DFT results

When Li2AlGaSe4 (space group No. 7) is calculated with DFT (r2SCAN), the enthalpy of formation is -1.17 eV atom⁻¹. When a (0 1 0)-oriented surface of BaSn5Te6 (space group No. 12) (film thickness 13.6 Å) is calculated with DFT (PBEsol), the E_vac − E_VBM is 4.77 eV. When the (311) surface of Pd (space group Fm-3m) (5.8 Å film) is calculated with hybrid DFT (HSE06), the E_vac − E_F is 5.04 eV. Experimentally, Pd (Fm-3m) has a work function of 4.99 eV (value at 0 K, vacuum thermionic emission). We ran hybrid DFT (HSE06) on a (1 0 0)-oriented surface of Ca2LaIr (space group No. 62) (film thickness 11.3 Å) and found that its E_vac − E_F is 2.96 eV. We ran DFT (r2SCAN) on Ag(Sn) in rutile SnO2 (1 out of 8) and found that its unit-cell edge length a is 4.782 angstrom, its unit cell dimension c is 3.186 angstrom, its mean dopant–neighbour distance over the 6 closest atoms is 2.072 angstrom and its relative change in volume per atom is 0.472 %. We ran HISS on a (1 1 0)-oriented surface of PtIn5 (space group No. 140) (film thickness 3.5 Å) and found that its E_vac − E_F is 4.04 eV. When a neutral Sr vacancy (site 1 of 2) in Sr3HfNb2O9 (space group P4/mmm) (30-atom cell) is calculated with hybrid DFT (HSE06), the density of electronic states g(E) within roughly 0.4 eV on either side of the Fermi level is 0.162 states/eV per atom. We ran DFT (r2SCAN) on Ti3Ni13 (space group No. 187) (remark: doubtful) and found that its elastic tensor component C44 is 72.73 GPa and its ν (Hill average) is 0.310. We ran DFT (r2SCAN) on a (1 1 0)-oriented surface of RhCu2Al3 (space group No. 123) (film thickness 10.7 Å) and found that its ⟨d_NN⟩ is 2.527 angstrom, its film thickness t from the outermost nuclear positions is 8.680 angstrom and its min. internuclear distance is 2.456 angstrom. We ran DFT (r2SCAN) on Vac(Mg) (q = 0) (site 2 of 3) in SrMg6Al2 (space group No. 123) (72-atom simulation cell) and found that its density of electronic states g(E) within roughly 0.4 eV on either side of the Fermi level is 0.431 states/eV per atom. We ran DFT (PBEsol) on a (1 0 0)-oriented surface of MgCu2GeSe4 (space group No. 121) (film thickness 8.6 Å) and found that its surface energy σ is 0.82 J/m². We ran DFT (PBEsol) on a (1 1 0)-oriented surface of ScV2 (space group No. 139) (film thickness 9.0 Å) and found that its E_vac − E_F is 4.03 eV.